Simulation summary

- Ca$_4$MgNbO$_6$ (C2/m): SevenNet-0 (machine-learned potential) compression modulus 110 GPa
- Ag$_3$AsO$_4$ (R3c): DFT-PBEsol compression modulus 71 GPa
- Ta$_4$SiSe$_8$ (F-43m): PET-MAD-S 1.6 (machine-learned potential) compression modulus 74 GPa
- Ba4AgAuO4F2 (C2/m): SevenNet-0+D3(BJ) (machine-learned potential) compression modulus 47 GPa